Simulation summary

compound, case, method, remark, result
a free-standing (110) film of 6 cation layers cut from rutile (P42/mnm) TiO2, "2×1 cell, bare, doped with 1 Zn for Ti and 1 O vacancy per 38 Å² cell, dopants in the middle layers", r2SCAN+rVV10, not checked against measurements; the k-mesh can miss a band edge, ionisation energy (face with the higher vacuum level) 7.75 eV; ionisation energy (face with the lower vacuum level) 7.45 eV; electron affinity (face with the higher vacuum level) 5.58 eV; electron affinity (face with the lower vacuum level) 5.28 eV; calculated band gap (counting any surface states) 2.17 eV
clean Ru(0001), "ordered monolayer of the phosphonic acid C18H39O3P (R-PO(OH)2 → RPO3* + H2, R = octadecyl), molecules packed at 3.17 per nm², 1 to a cell", rev-vdW-DF2, -, number of gauche bonds in the tails 0 per cell; mean number of bonds to the surface 3 per molecule; mean bond length from the molecule's O to the surface's Ru 2.06 Å
"Si(100)-(2×1), with one H on each dimer atom", "Cl atom (in Cl2OV; bonded to V; one of 2 alike) of the adsorbed product of the step Si-H* + VOCl3 → Si-VOCl2* + HCl, coverage 0.85 per nm²", r2SCAN on r2SCAN+rVV10 geometries, "the product may have lower forms; less sure, as electrons probably drifted into a level that the hole pulls down", "Bader charge of Cl (with the core hole, counting its charge) 0.08 e; adsorbate's gain of Bader electrons with the core hole (which overstates the charge transfer) 0.43"
reaction Al(hfac)Cl2* → AlCl2* + hfac* on Al/Cu-terminated θ-CuAl2(101), hfac: hexafluoroacetylacetonate, RPBE//rev-vdW-DF2, "the surface itself rearranges; DFT didn't follow the whole path; the reactant is unbound in this method, so this means little", activation barrier from the adsorbed reactant 1.01 eV
reaction W((CH3)3CN)2(N(CH3)2)2(g) + NH3(g) → W(s) + 5 HCN(g) + 7 CH4(g), -, ωB97M-V with measured sublimation enthalpies, this method missed its lab check, reaction enthalpy at 298 K 3.67 eV
amorphous In-Ga-Zn oxide (In:Ga:Zn = 3:1:1), "O atom (bonded to 3 In and 1 Ga; 2.69 Å from the defect) at an O vacancy with one H 2.2 Å away (charge -1; as H on metal; the missing O was bonded to 4 In; the metals nearest to the vacant site are In at 1.8 Å, In at 2.0 Å, In at 2.4 Å, In at 2.6 Å and In at 3.7 Å)", LAK on r2SCAN geometries, "such values missed their lab check; a learned potential made the glass; it may ionize in a larger cell; metals trap two of the electrons, and in HSE06 such forms are almost never as stable as charge +1", quadrupole coupling C_Q of ¹⁷O -3.15 MHz
aluminum nitride, "nitrogen self-interstitial next to scandium on the aluminum site, lowest-energy configuration for each charge state", r2SCAN, not checked against measurements, "lowest principal value of the elastic dipole (positive if it expands the crystal) (charge -1, Fermi level at the valence band top) 6.9 eV; middle principal value of the elastic dipole (positive if it expands the crystal) (charge -1, Fermi level at the valence band top) 30.9 eV; highest principal value of the elastic dipole (positive if it expands the crystal) (charge -1, Fermi level at the valence band top) 31.2 eV"
"In-Ga-Zn oxide (amorphous, 2:1:3 metal atomic ratio)", "Zn atom (bonded to 4 O at 1.95 to 2.02 Å), pristine, quenched model 4", r2SCAN with semicore states, such values missed their lab check; a learned potential made the glass, quadrupole coupling C_Q of ⁶⁷Zn 13.4 MHz